gaseous CCl3Br, name: bromotrichloromethane / CCSD(T)//ωB97X-D3(BJ) (remark: not checked against measurements) / adiabatic ionization energy (the cation is in loosely held pieces): 10.13 eV / adiabatic electron affinity: 1.39 eV / anion vertical detachment energy: 2.83 eV